PBEsol + Boltzmann transport with electron-phonon scattering run on Li3Pd [Fm-3m] (remark: the same calculation in r2SCAN missed its lab check) finished: phonon-limited resistivity at 295 K = 9.90 μΩ cm, electron mean free path at 295 K, as ρλ over the phonon-limited resistivity = 13.1 nm
RPBE + Boltzmann transport run on NiSi [Pmmn], in the setting with a < b (remark: the same calculation in r2SCAN missed its lab check) finished: phonon-limited resistivity at 295 K (along a) = 12.8 μΩ cm, phonon-limited resistivity at 295 K (along b) = 12.3 μΩ cm, phonon-limited resistivity at 295 K (along c) = 7.67 μΩ cm, phonon-limited resistivity at 295 K (averaged over directions) = 10.3 μΩ cm
RPBE + Boltzmann transport run on anti-post-perovskite V3PN (remark: the same calculation in r2SCAN missed its lab check; the phonons aren't converged; the mean free path is too short for Boltzmann transport to be reliable) finished: phonon-limited resistivity at 295 K (along a) = 92.9 μΩ cm, phonon-limited resistivity at 295 K (along b) = 139 μΩ cm, phonon-limited resistivity at 295 K (along c) = 66.0 μΩ cm, phonon-limited resistivity at 295 K (averaged over directions) = 90.6 μΩ cm
r2SCAN + Boltzmann transport with electron-phonon scattering run on LuPb3 [Pm-3m] (remark: this method missed its lab check; the phonons aren't converged) finished: phonon-limited resistivity at 295 K = 31.9 μΩ cm, electron mean free path at 295 K, as ρλ over the phonon-limited resistivity = 3.11 nm
RPBE + Boltzmann transport with electron-phonon scattering run on Ni2ZnGe [Fm-3m] (remark: the same calculation in r2SCAN missed its lab check) finished: phonon-limited resistivity at 295 K = 31.0 μΩ cm, electron mean free path at 295 K, as ρλ over the phonon-limited resistivity = 2.40 nm
PBEsol + Boltzmann transport run on HfNi2Si2 [I4/mmm] (remark: the same calculation in r2SCAN missed its lab check) finished: phonon-limited resistivity at 295 K (along a) = 15.1 μΩ cm, phonon-limited resistivity at 295 K (along c) = 8.38 μΩ cm, phonon-limited resistivity at 295 K (averaged over directions) = 11.9 μΩ cm
PBEsol + Boltzmann transport with electron-phonon scattering run on Li2CdPb [Fm-3m] (remark: the same calculation in r2SCAN missed its lab check) finished: phonon-limited resistivity at 295 K = 15.4 μΩ cm, electron mean free path at 295 K, as ρλ over the phonon-limited resistivity = 7.14 nm
RPBE + Boltzmann transport run on Li2PtIn [F-43m] (remark: the same calculation in r2SCAN missed its lab check) finished: phonon-limited resistivity at 295 K = 10.5 μΩ cm, phonon-limited resistivity at 373 K = 13.5 μΩ cm, phonon-limited resistivity at 673 K = 24.9 μΩ cm
r2SCAN + Boltzmann transport with electron-phonon scattering run on NiSi2P3 [Imm2], axes a < c < b (remark: this method missed its lab check) finished: phonon-limited resistivity at 295 K (along a) = 24.5 μΩ cm, phonon-limited resistivity at 295 K (along b) = 43.6 μΩ cm, phonon-limited resistivity at 295 K (along c) = 52.0 μΩ cm, phonon-limited resistivity at 295 K (from the conductivity's mean over directions) = 36.2 μΩ cm, electron mean free path at 295 K, as ρλ over the phonon-limited resistivity = 11.6 nm
PBEsol + Boltzmann transport with electron-phonon scattering run on L10 PtZn (remark: the same calculation in r2SCAN missed its lab check) finished: phonon-limited resistivity at 295 K (along a) = 3.52 μΩ cm, phonon-limited resistivity at 295 K (along c) = 2.34 μΩ cm, phonon-limited resistivity at 295 K (from the conductivity's mean over directions) = 3.01 μΩ cm, electron mean free path at 295 K, as ρλ over the phonon-limited resistivity = 35.1 nm
r2SCAN + Boltzmann transport with electron-phonon scattering run on CsCl-type ScRu (remark: this method missed its lab check) finished: phonon-limited resistivity at 295 K = 6.72 μΩ cm, electron mean free path at 295 K, as ρλ over the phonon-limited resistivity = 9.69 nm
RPBE + Boltzmann transport run on CaZn5 [P6/mmm] (remark: the same calculation in r2SCAN missed its lab check) finished: phonon-limited resistivity at 295 K (along a) = 18.2 μΩ cm, phonon-limited resistivity at 295 K (along c) = 11.7 μΩ cm, phonon-limited resistivity at 295 K (averaged over directions) = 15.4 μΩ cm